ordered GeS₀.₂₅Se₀.₇₅ (R3̄m) by PBEsol → elastic stiffness constant C44 72.12 GPa, Poisson's ratio (Voigt–Reuss–Hill average) 0.201, longitudinal wave speed cL in a polycrystal 4.919 km s⁻¹, transverse elastic wave velocity in the polycrystal 3.008 km s⁻¹, ΘD (elastic) 359.2 K
LiNbIrTl (F4̄3m) by BLYP → elastic stiffness constant C44 39.66 GPa, Poisson's ratio (Voigt–Reuss–Hill average) 0.384, longitudinal wave speed cL in a polycrystal 3.858 km s⁻¹, transverse elastic wave velocity in the polycrystal 1.672 km s⁻¹, ΘD (elastic) 217.1 K
MgAs₂ (I4₁22) by PET-OMAD-S (machine-learned potential) → elastic stiffness constant C44 20.87 GPa, Poisson's ratio (Voigt–Reuss–Hill average) 0.328
Ti4ZnC2Sb (P-6m2) by PET-OMat-S (machine-learned potential) → elastic stiffness constant C44 57.20 GPa, Poisson's ratio (Voigt–Reuss–Hill average) 0.266, longitudinal wave speed cL in a polycrystal 5.949 km s⁻¹, transverse elastic wave velocity in the polycrystal 3.358 km s⁻¹, ΘD (elastic) 455.6 K
MgZr₂Cu (P4mm) by PET-MAD-S 1.6 (machine-learned potential) → elastic stiffness constant C44 49.69 GPa, Poisson's ratio (Voigt–Reuss–Hill average) 0.303, longitudinal wave speed cL in a polycrystal 4.309 km s⁻¹, transverse elastic wave velocity in the polycrystal 2.292 km s⁻¹, ΘD (elastic) 282.0 K
MoAuAl (I4mm) by PET-OMAD-S (machine-learned potential) → elastic stiffness constant C44 52.99 GPa, Poisson's ratio (Voigt–Reuss–Hill average) 0.375, longitudinal wave speed cL in a polycrystal 4.567 km s⁻¹, transverse elastic wave velocity in the polycrystal 2.040 km s⁻¹, ΘD (elastic) 275.1 K
Y₂CuGa (Fm3̄m) by HISS → elastic stiffness constant C44 50.75 GPa, Poisson's ratio (Voigt–Reuss–Hill average) 0.237, longitudinal wave speed cL in a polycrystal 4.780 km s⁻¹, transverse elastic wave velocity in the polycrystal 2.807 km s⁻¹, ΘD (elastic) 329.4 K
SrAlN (P4/nmm) by MACE-MPA-0 (machine-learned potential) → elastic stiffness constant C44 36.63 GPa, Poisson's ratio (Voigt–Reuss–Hill average) 0.248, longitudinal wave speed cL in a polycrystal 5.431 km s⁻¹, transverse elastic wave velocity in the polycrystal 3.142 km s⁻¹, ΘD (elastic) 390.1 K
ordered Hg₀.₇₅Zn₀.₂₅Te (I4̄2m) by Stillinger-Weber (force field) → elastic stiffness constant C44 18.89 GPa, Poisson's ratio (Voigt–Reuss–Hill average) 0.343, longitudinal wave speed cL in a polycrystal 2.944 km s⁻¹, transverse elastic wave velocity in the polycrystal 1.440 km s⁻¹, ΘD (elastic) 151.2 K
PdNiIn₂ (P4/mmm) by PET-OMat-S (machine-learned potential) → elastic stiffness constant C44 50.78 GPa, Poisson's ratio (Voigt–Reuss–Hill average) 0.361, longitudinal wave speed cL in a polycrystal 3.974 km s⁻¹, transverse elastic wave velocity in the polycrystal 1.854 km s⁻¹, ΘD (elastic) 242.5 K
Sc2SbTe (R-3m) by PET-OMat-S (machine-learned potential) → elastic stiffness constant C44 46.87 GPa, Poisson's ratio (Voigt–Reuss–Hill average) 0.283, longitudinal wave speed cL in a polycrystal 4.364 km s⁻¹, transverse elastic wave velocity in the polycrystal 2.399 km s⁻¹, ΘD (elastic) 270.0 K
NbMo₄Pt₂Ru (P4̄m2) by MACE-MPA-0 (machine-learned potential) → elastic stiffness constant C44 56.17 GPa, Poisson's ratio (Voigt–Reuss–Hill average) 0.360, longitudinal wave speed cL in a polycrystal 5.256 km s⁻¹, transverse elastic wave velocity in the polycrystal 2.459 km s⁻¹, ΘD (elastic) 326.9 K
Hf2Ta2Al3 (P6/mmm) by PET-OMat-S (machine-learned potential) → elastic stiffness constant C44 82.76 GPa, Poisson's ratio (Voigt–Reuss–Hill average) 0.238, longitudinal wave speed cL in a polycrystal 4.929 km s⁻¹, transverse elastic wave velocity in the polycrystal 2.889 km s⁻¹, ΘD (elastic) 365.2 K
TaPt₂Ni (I4/mmm) by EAM (force field) (remark: doubtful: it relaxed to a cell whose proportions differ from the given one's by over 8%) → elastic stiffness constant C44 73.61 GPa, Poisson's ratio (Voigt–Reuss–Hill average) 0.391, longitudinal wave speed cL in a polycrystal 3.931 km s⁻¹, transverse elastic wave velocity in the polycrystal 1.661 km s⁻¹, ΘD (elastic) 229.6 K
SrAgPO₄ (I4̄) by PBEsol → elastic stiffness constant C44 -0.76 GPa
LiMgP (P6₃mc) by PET-OMat-S (machine-learned potential) → elastic stiffness constant C44 26.17 GPa, Poisson's ratio (Voigt–Reuss–Hill average) 0.234, longitudinal wave speed cL in a polycrystal 6.779 km s⁻¹, transverse elastic wave velocity in the polycrystal 3.993 km s⁻¹, ΘD (elastic) 500.9 K
BeZnSnPbSb₄ (I4̄) by PET-OMat-S (machine-learned potential) → elastic stiffness constant C44 28.07 GPa, Poisson's ratio (Voigt–Reuss–Hill average) 0.282, longitudinal wave speed cL in a polycrystal 3.446 km s⁻¹, transverse elastic wave velocity in the polycrystal 1.898 km s⁻¹, ΘD (elastic) 199.8 K
Pd₃InSnSe₂ (R3̄m) by PET-OMat-S (machine-learned potential) → elastic stiffness constant C44 26.93 GPa, Poisson's ratio (Voigt–Reuss–Hill average) 0.332, longitudinal wave speed cL in a polycrystal 3.570 km s⁻¹, transverse elastic wave velocity in the polycrystal 1.790 km s⁻¹, ΘD (elastic) 218.2 K
Cu₃Ag₃Al₂ (P6̄2m) by EAM (force field) → elastic stiffness constant C44 20.02 GPa, Poisson's ratio (Voigt–Reuss–Hill average) 0.411, longitudinal wave speed cL in a polycrystal 3.939 km s⁻¹, transverse elastic wave velocity in the polycrystal 1.530 km s⁻¹, ΘD (elastic) 206.7 K
Sr₃W₂O₉ (R3̄m) by PBEsol → elastic stiffness constant C44 51.63 GPa, highest zone-center phonon frequency of the computed cell 888.3 cm⁻¹, Poisson's ratio (Voigt–Reuss–Hill average) 0.272, longitudinal wave speed cL in a polycrystal 5.377 km s⁻¹, transverse elastic wave velocity in the polycrystal 3.011 km s⁻¹, ΘD (elastic) 428.3 K
Hg2SnSiSb4 (I-4) by SevenNet-0 (machine-learned potential) → elastic stiffness constant C44 9.65 GPa, Poisson's ratio (Voigt–Reuss–Hill average) 0.409, longitudinal wave speed cL in a polycrystal 2.797 km s⁻¹, transverse elastic wave velocity in the polycrystal 1.098 km s⁻¹, ΘD (elastic) 114.2 K
PbCdSSe (P3m1) by PET-OMat-S (machine-learned potential) → elastic stiffness constant C44 15.28 GPa, Poisson's ratio (Voigt–Reuss–Hill average) 0.328, longitudinal wave speed cL in a polycrystal 3.197 km s⁻¹, transverse elastic wave velocity in the polycrystal 1.617 km s⁻¹, ΘD (elastic) 175.3 K
Sc3NiAu2 (P4/mmm) by PET-OMat-S (machine-learned potential) → elastic stiffness constant C44 47.38 GPa, Poisson's ratio (Voigt–Reuss–Hill average) 0.344, longitudinal wave speed cL in a polycrystal 4.148 km s⁻¹, transverse elastic wave velocity in the polycrystal 2.020 km s⁻¹, ΘD (elastic) 255.9 K
NbMn4Al (F-43m) by PBEsol → elastic stiffness constant C44 89.06 GPa, max. atomic spin moment ms 0.616 μ_B, Poisson's ratio (Voigt–Reuss–Hill average) 0.345, longitudinal wave speed cL in a polycrystal 6.641 km s⁻¹, transverse elastic wave velocity in the polycrystal 3.227 km s⁻¹, ΘD (elastic) 468.3 K